Computed values

DFT-r2SCAN gives the point defect V_In× in rhombohedral Ti₅In₂N₃ in R3̄m, no. 166 a change of the net moment by a vacancy of 0.00 μB.